bare GaAs(001)-β2(2×4), reaction H2(g) → H* + H* (dissociative adsorption) at the two atoms of one dimer (bare As and bare As), for a top dimer in a 2.55 nm² periodic cell
functional: r2SCAN+rVV10
H-As distance at the transition state (a bond that the reaction forms, shorter of two): 1.66 Å
H-As distance at the transition state (a bond that the reaction forms, longer of two): 1.72 Å
H-H distance at the transition state (a bond that the reaction breaks): 1.25 Å
lower bound on the transition state's imaginary frequency: 1400 cm-1